Computed values

Crystal; Space group; Case; Functional; Remark; Result
InAl3Se4; P63mc; at 4.5 GPa; r2SCAN+D3(BJ); without LO-TO splitting; highest Γ-point phonon frequency 486 1/cm
Ru2LiSi; Fm-3m; fixed LiCo2Si cell; HISS; -; lowest optical-branch frequency at the BZ center (negative for an imaginary mode) 266.2 1/cm
tetragonal InAgSe2; -; (110) in-plane biaxial strain of +1%; AM05; -; "strain-induced change in total energy 1.273 meV per atom; mean in-plane stress σ∥ (positive = tensile) 0.763 GPa"
K2SCl6; Fm-3m; -; r2SCAN; -; atomic volume 25.5 Å^3/atom
BiSbTe5; Cm; ε_[010] = -1%, uniaxial; GW (G₀W₀@PBEsol); -; computed direct gap Eg,dir 0.809 eV
MnLiBr4; I-4; -; PET-OMat-S (machine-learned potential); -; maximum zone-centre phonon frequency ω_max of the modelled cell 324.6 1/cm
SnGe5N8; F-43m; -; LDA; -; formation energy from the elements -0.33 eV per atom
Sn2HfGeO8; Pmmm; -; r2SCAN; -; atomic volume 11.6 Å^3/atom
Ru2BaGeAs; I4mm; -; PBEsol; -; formation energy from the elements -0.58 eV per atom
HgO2; Pa-3; -; BEEF-vdW; -; lowest optical-branch frequency at the BZ center (negative for an imaginary mode) 41.65 1/cm
SnZrScN; P6_3mc; -; r2SCAN; -; "ab-plane electron-phonon resistivity at room temperature 18.24 micro-ohm cm; phonon-induced electrical resistivity in the c direction at room temperature 43.85 micro-ohm cm; e-ph coupling constant 0.410; average distance an electron travels between collisions at room temperature 7.317 nm"
Mo2Cu; I4/mmm; -; r2SCAN-L; -; atomic volume 14.7 Å^3/atom
MoW4Ta2; R-3m; ε_[0001] = +1.6%, uniaxial; PET-MAD-S 1.6 (machine-learned potential); -; lowest optical-branch frequency at the BZ center (negative for an imaginary mode) 114.2 1/cm
TaNa3SeS3; Cm; -; SevenNet-0 (machine-learned potential); -; "GH 3.37 GPa; VRH Young's modulus 9.60 GPa; maximum zone-centre phonon frequency ω_max of the modelled cell 431.2 1/cm; ΔH_mix relative to Na3TaS4 (I-42m) and Na3TaSe4 (I-42m) -3.680 meV per atom; ν_VRH 0.423; vL (polycrystal) 2.921 km/s"
GaNi4Lu; F-43m; -; HSE12s; -; lowest optical-branch frequency at the BZ center (negative for an imaginary mode) 96.39 1/cm
Li3La2Ca; P4/mmm; -; SevenNet-0 (machine-learned potential); without LO-TO splitting; highest Γ-point phonon frequency 261 1/cm
CaTiPt2Al; I-4m2; -; r2SCAN; -; formation energy from the elements -1.02 eV per atom
In3Rh2; P-3m1; -; LDA; -; formation energy from the elements -0.38 eV per atom
AgPdO2; Pmmm; (001) in-plane biaxial strain of +2%; LDA; -; computed bandgap 0.00 eV
AlIn3As2Sb2; Pmm2; -; r2SCAN; doubtful: the gap is so narrow that the bands may be inverted; harmonic average of the effective mass of holes over crystal directions 0.061 m₀
Mg2SeTe; I-42d; external pressure of 3 GPa; vdW-DF; -; atomic volume 29.7 Å^3/atom
CuAl3As2Se2; P-4m2; -; r2SCAN; without LO-TO splitting; highest Γ-point phonon frequency 404 1/cm
Zr2Hf; I4/mmm; -; r2SCAN+SOC; -; "DOS within ~0.2 eV of EF 1.412 states/eV per atom; mean carrier speed at the Fermi energy 3.669 10⁵ m/s"
GaB2P2Sb; P3m1; -; HSE06; -; effective mass of electrons 0.31 m₀